| Compound | Symmetry | Functional | Result |
|---|---|---|---|
| Tl4BrCl3 | Im-3m | G₀W₀@r²SCAN (with r²SCAN's spin-orbit coupling added) | calculated lowest direct G₀W₀ quasiparticle gap including SOC 2.86 eV; smallest vertical gap minus band gap by single-shot GW including spin-orbit effects 0.00 eV |
| orthorhombic BaCdH4 | Pnma, no. 62 | G₀W₀@r²SCAN (with r²SCAN's spin-orbit coupling added) | calculated lowest direct G₀W₀ quasiparticle gap including SOC 4.32 eV; smallest vertical gap minus band gap by single-shot GW including spin-orbit effects 0.00 eV |
| AlSi2C2N | Pmn21 | G₀W₀@r²SCAN | calculated lowest direct G₀W₀ quasiparticle gap including SOC 2.77 eV; smallest vertical gap minus band gap by single-shot GW including spin-orbit effects 0.05 eV |
| hexagonal NaBC | P6_3/mmc, no. 194 | G₀W₀@r²SCAN | calculated lowest direct G₀W₀ quasiparticle gap including SOC 1.66 eV; smallest vertical gap minus band gap by single-shot GW including spin-orbit effects 0.00 eV |
| InGaN2 | I-42d | G₀W₀@r²SCAN (with r²SCAN's spin-orbit coupling added) | calculated lowest direct G₀W₀ quasiparticle gap including SOC 1.49 eV; smallest vertical gap minus band gap by single-shot GW including spin-orbit effects 0.00 eV |
| tetragonal BaCdTe2 | I4/mcm, no. 140 | G₀W₀@r²SCAN (with r²SCAN's spin-orbit coupling added) | calculated lowest direct G₀W₀ quasiparticle gap including SOC 2.05 eV; smallest vertical gap minus band gap by single-shot GW including spin-orbit effects 0.17 eV |
| trigonal Y2Sn2Se5 | P-3m1, no. 164 | G₀W₀@r²SCAN (with r²SCAN's spin-orbit coupling added) | calculated lowest direct G₀W₀ quasiparticle gap including SOC 1.07 eV; smallest vertical gap minus band gap by single-shot GW including spin-orbit effects 0.00 eV |
| hexagonal MoO3 | P-62m, no. 189 | G₀W₀@r²SCAN (with r²SCAN's spin-orbit coupling added) | calculated lowest direct G₀W₀ quasiparticle gap including SOC 3.87 eV; smallest vertical gap minus band gap by single-shot GW including spin-orbit effects 0.44 eV |
| tetragonal CdGa2SiAs4 | I-42m, no. 121 | G₀W₀@r²SCAN (with r²SCAN's spin-orbit coupling added) | calculated lowest direct G₀W₀ quasiparticle gap including SOC 1.27 eV; smallest vertical gap minus band gap by single-shot GW including spin-orbit effects 0.00 eV |
| Pb3O4 | P42/mbc | G₀W₀@r²SCAN (with r²SCAN's spin-orbit coupling added) | calculated lowest direct G₀W₀ quasiparticle gap including SOC 2.52 eV; smallest vertical gap minus band gap by single-shot GW including spin-orbit effects 0.05 eV |
| La3SbTe3 | P213 | G₀W₀@r²SCAN (with r²SCAN's spin-orbit coupling added) | calculated lowest direct G₀W₀ quasiparticle gap including SOC 1.18 eV; smallest vertical gap minus band gap by single-shot GW including spin-orbit effects 0.03 eV |
| Te2Se | P63mc | G₀W₀@r²SCAN (with r²SCAN's spin-orbit coupling added) | calculated lowest direct G₀W₀ quasiparticle gap including SOC 0.45 eV; smallest vertical gap minus band gap by single-shot GW including spin-orbit effects 0.08 eV |
| Li2TeO4 | Pbcn | G₀W₀@r²SCAN (with r²SCAN's spin-orbit coupling added) | calculated lowest direct G₀W₀ quasiparticle gap including SOC 5.30 eV; smallest vertical gap minus band gap by single-shot GW including spin-orbit effects 0.00 eV |
| monoclinic Ca2HfZrO6 | P2_1/c, no. 14 | G₀W₀@r²SCAN (with r²SCAN's spin-orbit coupling added) | calculated lowest direct G₀W₀ quasiparticle gap including SOC 6.46 eV |
| triclinic K2MoTeF12 | P1, no. 1 | G₀W₀@r²SCAN (with r²SCAN's spin-orbit coupling added) | calculated lowest direct G₀W₀ quasiparticle gap including SOC 5.37 eV; smallest vertical gap minus band gap by single-shot GW including spin-orbit effects 0.03 eV |
| orthorhombic CdSeS | Pca2_1, no. 29 | G₀W₀@r²SCAN (with r²SCAN's spin-orbit coupling added) | calculated lowest direct G₀W₀ quasiparticle gap including SOC 2.16 eV; smallest vertical gap minus band gap by single-shot GW including spin-orbit effects 0.17 eV |
| monoclinic Cs2Cd2O3 | P2_1/c, no. 14 | G₀W₀@r²SCAN (with r²SCAN's spin-orbit coupling added) | calculated lowest direct G₀W₀ quasiparticle gap including SOC 2.33 eV; smallest vertical gap minus band gap by single-shot GW including spin-orbit effects 0.00 eV |
| orthorhombic HgTe | Pnma, no. 62 | G₀W₀@r²SCAN (with r²SCAN's spin-orbit coupling added) | calculated lowest direct G₀W₀ quasiparticle gap including SOC 1.40 eV; smallest vertical gap minus band gap by single-shot GW including spin-orbit effects 0.48 eV |
| GeSe | R-3m | G₀W₀@r²SCAN (with r²SCAN's spin-orbit coupling added) | calculated lowest direct G₀W₀ quasiparticle gap including SOC 1.79 eV; smallest vertical gap minus band gap by single-shot GW including spin-orbit effects 0.76 eV |
| monoclinic MgZnBeTe3 | Cc, no. 9 | G₀W₀@r²SCAN (with r²SCAN's spin-orbit coupling added) | calculated lowest direct G₀W₀ quasiparticle gap including SOC 3.39 eV; smallest vertical gap minus band gap by single-shot GW including spin-orbit effects 0.12 eV |
| monoclinic In2Ga4Al2SbAs7 | Pm, no. 6 | G₀W₀@r²SCAN (with r²SCAN's spin-orbit coupling added) | calculated lowest direct G₀W₀ quasiparticle gap including SOC 1.21 eV; smallest vertical gap minus band gap by single-shot GW including spin-orbit effects 0.00 eV |
| hexagonal In2GaN3 | P6_1, no. 169 | G₀W₀@r²SCAN (with r²SCAN's spin-orbit coupling added) | calculated lowest direct G₀W₀ quasiparticle gap including SOC 1.29 eV; smallest vertical gap minus band gap by single-shot GW including spin-orbit effects 0.00 eV |
| monoclinic CdSiTe3 | C2/m, no. 12 | G₀W₀@r²SCAN (with r²SCAN's spin-orbit coupling added) | calculated lowest direct G₀W₀ quasiparticle gap including SOC 0.96 eV; smallest vertical gap minus band gap by single-shot GW including spin-orbit effects 0.00 eV |
| cubic CaY2O4 | Fd-3m, no. 227 | G₀W₀@r²SCAN (with r²SCAN's spin-orbit coupling added) | calculated lowest direct G₀W₀ quasiparticle gap including SOC 6.56 eV; smallest vertical gap minus band gap by single-shot GW including spin-orbit effects 0.09 eV |
| tetragonal LiAl3As2Se2 | P-4m2, no. 115 | G₀W₀@r²SCAN (with r²SCAN's spin-orbit coupling added) | calculated lowest direct G₀W₀ quasiparticle gap including SOC 3.14 eV; smallest vertical gap minus band gap by single-shot GW including spin-orbit effects 0.00 eV |
| Sr9Bi4O3 | I4mm | G₀W₀@r²SCAN (with r²SCAN's spin-orbit coupling added) | calculated lowest direct G₀W₀ quasiparticle gap including SOC 1.10 eV; smallest vertical gap minus band gap by single-shot GW including spin-orbit effects 0.01 eV |
| rhombohedral CaCdS2 | R-3m, no. 166 | G₀W₀@r²SCAN (with r²SCAN's spin-orbit coupling added) | calculated lowest direct G₀W₀ quasiparticle gap including SOC 4.04 eV; smallest vertical gap minus band gap by single-shot GW including spin-orbit effects 0.23 eV |
| Ag2HfI2Cl4 | P2/c | G₀W₀@r²SCAN (with r²SCAN's spin-orbit coupling added) | calculated lowest direct G₀W₀ quasiparticle gap including SOC 3.45 eV; smallest vertical gap minus band gap by single-shot GW including spin-orbit effects 0.12 eV |
| orthorhombic Na2AgAuO2 | Fmmm, no. 69 | G₀W₀@r²SCAN (with r²SCAN's spin-orbit coupling added) | calculated lowest direct G₀W₀ quasiparticle gap including SOC 2.93 eV; smallest vertical gap minus band gap by single-shot GW including spin-orbit effects 0.17 eV |
| w-BN | P6_3mc, no. 186 | G₀W₀@r²SCAN | calculated lowest direct G₀W₀ quasiparticle gap including SOC 10.82 eV; smallest vertical gap minus band gap by single-shot GW including spin-orbit effects 3.44 eV |
| orthorhombic LiHg2InS4 | Pmn2_1, no. 31 | G₀W₀@r²SCAN (with r²SCAN's spin-orbit coupling added) | calculated lowest direct G₀W₀ quasiparticle gap including SOC 2.06 eV; smallest vertical gap minus band gap by single-shot GW including spin-orbit effects 0.00 eV |
| monoclinic AgAu2Sc2InO6 | C2/m, no. 12 | G₀W₀@r²SCAN (with r²SCAN's spin-orbit coupling added) | calculated lowest direct G₀W₀ quasiparticle gap including SOC 2.01 eV; smallest vertical gap minus band gap by single-shot GW including spin-orbit effects 0.03 eV |